- Ca2H3PO6 (space group P-62m), uniaxial strain ∥ [0001]: +2.4%: GLLB-SC calculated bandgap energy 4.34 eV
- Pb4SnS4Te (space group R3m), uniaxial strain ∥ [010]: +1.5%: DFT (LDA) cell volume per atom 25.7 Å³/atom
- Pb2BiNbO6 (space group P4/mmm): WC N(E) within ~0.2 eV of E_F 0.220 states/eV per atom
- SrVBi2 (space group I4/mmm), under biaxial strain of -0.5% in the (001) plane: DFT-PBEsol cell volume per atom 28.8 Å³/atom
- β-Mo2N: WC N(E) within ~0.2 eV of E_F 0.664 states/eV per atom
- Sr3Nb2S7 (space group C2/m): PET-OMat-S (machine-learned potential) ΔH_f -1.44 eV per atom
- CaFe2AlC3 (space group P63/mmc): DFT-PBE lattice parameter along the a axis 3.298 Å, c-axis lattice parameter 16.90 Å
- CdHgZn3S5 (space group R3m), -0.8% biaxial strain in the (0001) plane: DFT-r2SCAN electron effective mass m* 0.16 mₑ
- NbReS2Se2 (space group R3m), +3% biaxial strain in the (0001) plane, other dimensions held: revTPSS (remark: doubtful: the average over energy may be far from the value at the Fermi level itself, and can even change the other way) N(E) within ~0.2 eV of E_F 0.651 states/eV per atom
- GeSb2SeTe3, sheet, +0.5% biaxial strain in its plane: DFT-PBE (remark: doubtful) IP 4.49 eV
- PbMnSe2 (space group I41/amd): DFT-PBEsol highest spin moment of any atom 4.370 μB
- Co4GeSi (space group P-6m2): DFT-PBE ΔH_f -0.21 eV per atom